{"compound": "alpha-Si3N4", "space_group": "P31c", "system": "Ir-on-Si substitution, at the 6c position, 4 × N at ⟨d⟩ = 1.74 Å", "method": "hybrid DFT (HSE06)", "most positive stable charge [e]": 1, "lowest stable defect charge state [e]": -5}
{"compound": "monoclinic As2Se3", "space_group": "P21/c", "system": "interstitial C", "method": "r²SCAN+rVV10 with HSE06 band edges", "remark": "a lower state may be missing; a further charge may be stable", "most positive stable charge [e]": 2, "lowest stable defect charge state [e]": -2}
{"compound": "rutile (TiO2)", "system": "Sr-on-Ti substitution", "method": "hybrid DFT (HSE06)", "remark": "a further charge may be stable", "most positive stable charge [e]": 0.00, "lowest stable defect charge state [e]": -2}
{"compound": "2H-WS2", "space_group": "P63/mmc", "system": "interstitial Mn", "method": "r²SCAN+rVV10 with HSE06 band edges", "remark": "a lower state may be missing; a further charge may be stable", "most positive stable charge [e]": 2, "lowest stable defect charge state [e]": 0.00}
{"compound": "Zn2SnO4", "space_group": "P4122", "system": "Ge on Zn's site, on the 4a site with 6 O neighbours at a mean 2.13 Å", "method": "DD-RSH-CAM", "remark": "a further charge may be stable; a lower state may be missing", "most positive stable charge [e]": 2, "lowest stable defect charge state [e]": 0.00}
{"compound": "ZnTe", "system": "P-on-Zn substitution", "method": "r²SCAN+rVV10 with HSE06 band edges", "most positive stable charge [e]": 1, "lowest stable defect charge state [e]": -3}
{"compound": "Al7GaN8", "space_group": "Cm", "system": "Co-on-Ga substitution, atomically ordered alloy", "method": "DD-RSH-CAM", "remark": "this method missed its lab check", "most positive stable charge [e]": 1, "lowest stable defect charge state [e]": -1}
{"compound": "α-GeTe", "space_group": "R3m", "system": "Sc-on-Ge substitution", "method": "DD-RSH-CAM", "remark": "a further charge may be stable; this method missed its lab check", "most positive stable charge [e]": 1, "lowest stable defect charge state [e]": 0.00}
{"compound": "CuAu-I AlGaAs2", "system": "Si at an interstitial site, atomically ordered alloy", "method": "r²SCAN with HSE06 band edges", "remark": "a further charge may be stable; a charge may not be stable; a lower state may be missing; the guest may have taken a host atom's site", "most positive stable charge [e]": 4}
{"compound": "cristobalite-like GeSe2", "space_group": "I-42d", "system": "O at an interstitial site", "method": "hybrid DFT (HSE06)", "remark": "a lower state may be missing; this method missed its lab check", "most positive stable charge [e]": 2, "lowest stable defect charge state [e]": -2}
{"compound": "ζ-Nb2O5", "system": "Si-on-Nb substitution", "method": "hybrid DFT (HSE06)", "remark": "not checked against measurements", "most positive stable charge [e]": 3, "lowest stable defect charge state [e]": -1}
{"compound": "zinc-blende BAs", "system": "Si at an interstitial site", "method": "hybrid DFT (HSE06)", "remark": "a lower state may be missing; this method missed its lab check", "most positive stable charge [e]": 2, "lowest stable defect charge state [e]": -1}
{"compound": "zinc-blende GeSi", "space_group": "F-43m", "system": "P on Si's site", "method": "r²SCAN with HSE06 band edges", "remark": "a further charge may be stable; this method missed its lab check", "most positive stable charge [e]": 1, "lowest stable defect charge state [e]": 0.00}
{"compound": "tetragonal MgF2", "system": "Zn at an interstitial site", "method": "DD-RSH-CAM", "remark": "a further charge may be stable; a lower state may be missing; the guest may have taken a host atom's site; this method missed its lab check", "most positive stable charge [e]": 2}
{"compound": "2H-MoSe2", "system": "Ta at an interstitial site", "method": "hybrid DFT (HSE06)", "remark": "a lower state may be missing; a charge may not be stable; this method missed its lab check", "most positive stable charge [e]": 3}
{"compound": "h-BN", "space_group": "P63/mmc", "system": "interstitial C", "method": "DD-RSH-CAM", "remark": "a lower state may be missing; this method missed its lab check", "most positive stable charge [e]": 2, "lowest stable defect charge state [e]": -2}
{"compound": "4H-SiC", "space_group": "P63mc", "system": "Ca on C's site, on the 2b site with 4 Si neighbours at a mean 1.88 Å", "method": "hybrid DFT (HSE06)", "remark": "a further charge may be stable", "most positive stable charge [e]": 4}
{"compound": "α-As2Te3", "system": "Sb-on-Te substitution, Wyckoff letter i, multiplicity 4, bonded to 3 As, mean bond length 2.82 Å", "method": "r²SCAN+rVV10 with HSE06 band edges", "remark": "a charge may not be stable; a further charge may be stable; this method missed its lab check", "most positive stable charge [e]": 1, "lowest stable defect charge state [e]": -1}
{"compound": "polar orthorhombic ZrO2", "system": "Hf-on-Zr substitution", "method": "r²SCAN with HSE06 band edges", "remark": "the carriers may be the host's own; a charge may not be stable; a further charge may be stable", "most positive stable charge [e]": 2}
{"compound": "cubic SrTiO3", "space_group": "Pm-3m", "system": "Fe on Sr's site", "method": "hybrid DFT (HSE06)", "remark": "this method missed its lab check", "most positive stable charge [e]": 2, "lowest stable defect charge state [e]": 0.00}
{"compound": "ZnInGaO4", "space_group": "R3m", "system": "Br on O's site, on the 3a site with 1 Ga + 3 Zn neighbours at a mean 1.98 Å", "method": "r²SCAN with HSE06 band edges", "remark": "a further charge may be stable; this method missed its lab check", "most positive stable charge [e]": 1, "lowest stable defect charge state [e]": 0.00}
{"compound": "sinoite (Si2ON2)", "system": "Mn-on-Si substitution", "method": "hybrid DFT (HSE06)", "remark": "this method missed its lab check", "most positive stable charge [e]": 1, "lowest stable defect charge state [e]": -2}
{"compound": "zinc-blende BP", "space_group": "F-43m", "system": "Ta-on-B substitution", "method": "hybrid DFT (HSE06)", "most positive stable charge [e]": 2, "lowest stable defect charge state [e]": 0.00}
{"compound": "rutile SnO2", "system": "Cu at an interstitial site", "method": "hybrid DFT (HSE06)", "remark": "a lower state may be missing; this method missed its lab check", "most positive stable charge [e]": 2, "lowest stable defect charge state [e]": 0.00}